Simulation summary

DFT (PBEsol) run on sodium lutetium sulfide (NaLuS₂) (R3̄m), +3% (0001) biaxial strain, out-of-plane dimension fixed finished: lowest optical phonon frequency at Γ (imaginary shown as negative) = 106.8 cm^-1, average high-frequency dielectric constant = 5.336, n_avg (long-wavelength limit, mean over directions) = 2.310, optical birefringence (extraordinary minus ordinary) = -0.345